Calculated properties

DFT-PBE run on Cd1 Hg2 S3 (P3m1) finished: theoretical VBM–CBM gap = 0.00 eV